Computed values

| Formula | Symmetry | System | Functional | Remark | Result |
|---|---|---|---|---|---|
| lone bismuth atom on a free-standing one-layer h-BN membrane with a 21.8° pentagon/heptagon tilt grain boundary of the N-N bonded type | - | adsorption minimum, atom coming from beneath the sheet | r2SCAN+rVV10 | - | q_Bader(Bi) 1.06 e; Hirshfeld atomic spin moment, Bi 0.83 Bohr magnetons; total spin magnetic moment 1 Bohr magnetons; shortest bismuth–nitrogen distance 2.12 Å |
| HfO2/SiO2/Si(001) structure with nitridation of the SiO2 layer | - | Si atom (bonded to 1 O at 1.72 Å and 3 Si at 2.31 to 2.53 Å; 0.4 Å into the Si from the Si/SiO2 interface at the channel's upper face) in a stack | PBEsol ΔSCF on HSE06 geometries | atoms' shifts narrowly missed their lab check; one small model of the interface; the frozen core made Si's shifts 12% too large in test molecules | Si 2p core-level shift with respect to the mean binding energy in the silicon interior 1.02 eV; initial-state shift ΔEB of the Si 2p level relative to its mean in the interior of the silicon 0.97 eV; final-state (relaxation) component of the Si 2p chemical shift referenced to the mean peak position inside the silicon 0.05 eV |
| Br2 on clean anatase TiO2(101) | - | associative (non-dissociative) adsorption at 0.86 nm⁻² | RPBE-D3//r2SCAN+rVV10 | not checked against measurements | adsorption energy, defined as E(adsorbate/surface) − E(surface) − E(free adsorbate) -0.42 eV |
| otherwise H-terminated Ge(110) | - | cell's unreacted Ge-H bonds (9, held in place) around the step PH3(g) → PH2* + H* (at two bonded surface atoms (bare Ge and bare Ge)), computational cell 1.4 nm² in area | PBEsol Born charges | not checked against measurements; the product may have lower forms; rough, from few k-points | total integrated IR intensity of their stretching bands after the step (out-of-plane polarization) 120 km/mol |
| the reaction cyclo[C(CH2CH3)(SiH2)CHCHCHCH]* → (EtCp)* + SiH2* on Si-terminated CoSi2(111) | - | - | rev-vdW-DF2 | - | d(C–Si) at the transition state for the bond being cleaved 2.73 Å; TS imaginary mode frequency with a frozen slab (absolute value) 134 cm^-1; q_ads(TS), net Bader charge -0.31 e; ZPVE correction to the forward barrier height -0.03 eV |
| aqueous-phase HF2⁻-induced Zn–O cleavage of Zn(OH)(H2O)2–OZn(OH)(H2O)2 (a cluster representing an oxide of In, Ga, Zn or Sn, such as IGZO or ITO) | - | 3 extra explicit H2O, [etchant] = 1 M, incoming ligand coordinates to the metal first | ωB97M-V/C-PCM//B3LYP-D4 | this method missed its lab check; the metal has fewer neighbors than in many solids, so may react far more easily than its film; the metal may hold too few waters; ωB97M-V's barriers on metals are below measured ones; forms with a further bridge, which can be much lower, were left out | Gibbs free energy of activation ΔG‡ at 25 °C for the greatest climb from the reactants or any previously reached minimum (whether or not on the path) 41.3 kJ mol⁻¹; log10 of the reaction rate per bond in 1/s from the Eyring equation at 25 °C with 1 M etchant 5.6 |
| gaseous N,N-dimethylpropylamine (NMe2Pr) | - | C atom (bonded to 3 H and N; one of 2 alike), in the isolated-molecule limit | HSE06 ΔSCF on r2SCAN+rVV10 geometries | - | carbon 1s ionisation energy referred to the vacuum level and calibrated against one measured line 291.15 eV; C 1s core-level shift with respect to C bound to 4 H atoms in gaseous CH4 0.31 eV |
| Ni4LuB | P6/mmm | r2SCAN-relaxed structure | r2SCAN+SOC | - | a-axis ρ₀λ figure of merit in the constant-mean-free-path approximation 22.8 ×10⁻¹⁶ Ω m²; c-axis ρ₀λ figure of merit in the constant-mean-free-path approximation 8.97 ×10⁻¹⁶ Ω m²; resistivity-mean free path product ρλ in the constant-λ approximation (from the orientationally averaged conductivity) 15.1 ×10⁻¹⁶ Ω m² |
| C2H2 on H-terminated Si0.5Ge0.5(100)-(2×1), with one H per dimer atom | - | coverage 0.82 per nm², reacted: 1 of its C on 1 Ge, 1 of its C on 1 Si, inserted into a surface bond, and in the surface 1 Ge-Si bond opened | r2SCAN+rVV10 | not checked against measurements; one random arrangement of the alloy; other products may be lower | ΔE_ads, reactive, from the gas phase (exothermic < 0) -1.93 eV |
| perovskite-structured PbSnO3 | - | sp. gr. R3c, zero applied stress, pseudo-cubic basis with c ≥ b ≥ a | PBEsol on r2SCAN+rVV10 geometries | not checked against measurements | mean Z*aa(Pb) 3.60 e; mean Born charge of lead in the b direction 3.60 e; site-averaged BEC of Pb along c 3.60 e; mean Z*aa(Sn) 4.46 e; mean Born charge of tin in the b direction 4.46 e; site-averaged BEC of Sn along c 4.46 e |
| Cl-terminated Si(100)-(2×1) (one Cl per dimer atom) | - | Al atom (in C2H6Al; bonded to 2 C, and to Cl of the surface) of reacted AlMe3 (split into C2H6AlCl (with Cl from the slab, with no bond to the surface) and CH3 (on Si)), 0.85 nm⁻² coverage | PBEsol ΔSCF on r2SCAN+rVV10 geometries | its lab check passed, but had no case like this; its calibration, in a metal, may not carry over; other products may be lower | binding energy Eb of the aluminum 2p3/2 level with respect to the vacuum level of the surface without adsorbates (calibrated to one measured line) 79.18 eV |
| rutile-phase TiO2 containing 1 Ga and 1 Ta in place of Ti atoms per 8 formula units | - | minimum-energy configuration among those examined, no residual stress, sp. gr. Cm, rutile parent-cell axes (a ≤ b) | DFT (LDA) | not checked against measurements; undoped rutile TiO2 comes out much too soft; includes local shifts around the defects | avg. Ti polar shift ∥ a 0.016 Å; average b-axis polar displacement of titanium atoms 0.016 Å; average polar displacement of Ti along c 0.029 Å |